Formula, Symmetry, Method, Result
Au3Zn2, Fdd2, r2SCAN, shear modulus 34.7 GPa; Young's modulus 96.1 GPa; Poisson ratio 0.38; density 14.9 g/cm³; hydrostatic bulk modulus 137 GPa; universal anisotropy index 0.42
Y2Ir3PtSi4, P-4m2, r2SCAN, interband ε2 (3 eV) 8.8; interband ε2 (5 eV) 9.2
La2Co2Zn3, C2/m, r2SCAN, nearest neighbours (Co–Co) 2.31 Å; nearest neighbours (Co–Zn) 2.44 Å; nearest neighbours (Zn–Zn) 2.57 Å; nearest neighbours (La–Co) 2.95 Å
MgRuAs, P-62m, r2SCAN, resistivity times mean free path along worst axis 58.4 ×10⁻¹⁶ Ω m²